Simulation summary

Q: What does ωB97M-V//ωB97X-D3(BJ) give for gaseous CoI2 (name: cobalt diiodide) (remark: not checked against measurements; probably a little low, as the bonds to iodine come out too short)?
A: The vertical EA is 2.86 eV and the vertical detachment energy (VDE) of the anion is 2.96 eV.

Task: estimate the ωB97M-V//ωB97X-D3(BJ) result for gaseous ZrI3 (name: zirconium triiodide) (remark: not checked against measurements; probably a little low, as the bonds to iodine come out too short).
Answer: vertical EA 1.55 eV

Q: What does CCSD(T)//ωB97X-D3(BJ) give for gaseous AsH2I (name: iodoarsine) (remark: not checked against measurements; probably a little low, as the bonds to iodine come out too short)?
A: The vertical EA is 0.20 eV and the vertical detachment energy (VDE) of the anion is 2.09 eV.

Q: What does r2SCAN-D4//ωB97X-D3(BJ) give for gaseous InMeI2 (name: diiodo(methyl)indium) (remark: not checked against measurements; probably a little low, as the bonds to iodine come out too short)?
A: The vertical EA is 0.44 eV and the vertical detachment energy (VDE) of the anion is 2.54 eV.

Q: What does r2SCAN-D4//ωB97X-D3(BJ) give for gaseous ZrClI (name: chloroiodozirconium) (remark: not checked against measurements; probably a little low, as the bonds to iodine come out too short)?
A: The vertical EA is 1.30 eV.

Task: estimate the B2GP-PLYP-D3(BJ)//ωB97X-D3(BJ) result for gaseous CaI (name: calcium monoiodide) (remark: not checked against measurements; probably a little low, as the bonds to iodine come out too short).
Answer: vertical EA 1.17 eV and vertical detachment energy (VDE) of the anion 1.25 eV

Task: estimate the r2SCAN-D4//ωB97X-D3(BJ) result for gaseous TaOI2 (name: diiodooxotantalum) (remark: not checked against measurements; probably a little low, as the bonds to iodine come out too short).
Answer: vertical EA 1.85 eV

Task: estimate the B2GP-PLYP-D3(BJ)//ωB97X-D3(BJ) result for gaseous LaCl (name: lanthanum monochloride) (remark: not checked against measurements; a ground state's spin is unsure; spin-contaminated).
Answer: vertical EA 0.82 eV and EA_ad 0.89 eV